Co-Al compound Co2Al3 (R-3m, #166); DFT-r2SCAN; enthalpy of formation: -0.16 eV/atom
Ti-In-Al compound Ti5In4Al (P4/mmm, #123); r2SCAN+SOC (remark: doubtful: it includes the strain energy of another functional's geometry); enthalpy of formation: -0.30 eV/atom
CsAcTe2 (R-3m); MS-PBEl (remark: doubtful: it includes the strain energy of another functional's geometry); enthalpy of formation: -1.56 eV/atom
ruthenium cobalt aluminum silicide (RuCo4Al4Si) (Amm2, #38); DFT-PBEsol; enthalpy of formation: -0.65 eV/atom